Q: What does MACE-MPA-0+D3(BJ) (machine-learned potential) give for tetragonal ordered Hf$_{0.5}$Zr$_{0.5}$O$_2$ (space group P$\bar{4}$m2) (remark: without LO-TO splitting)?
A: The top zone-centre optical mode is 642 cm⁻¹.